DFT results

## Ti2N2BrCl (No. 59)
DFT-HSE06 results
calculated smallest valence-to-conduction band separation at the same k-point: 1.20 eV

## Ge2PoO6 (No. 15), NM calculation
r2SCAN+rVV10 results
volume: 11 Å3/atom

## SnMnAg2Te4 (No. 121)
DFT-r2SCAN results
formation enthalpy: -0.3 eV/atom

## Y2C3 (No. 220)
DFT-PBE results
net magnetization: 0.0 μB per atom

## Sn3InNa (No. 10)
DFT-r2SCAN results
volume: 33 Å3/atom

## CuBi2CsS4 (No. 36)
r2SCAN+rVV10 results
calculated bandgap: 0.7 eV

## SnNi (No. 191)
DFT-PBE results
formation enthalpy: -0.2 eV/atom
expt.: SnNi (phase not stated): formation enthalpy = -62.7 kJ/mol (298 K)

## Zn7ClO43N13 (No. 143)
r2SCAN+rVV10 results
volume: 11 Å3/atom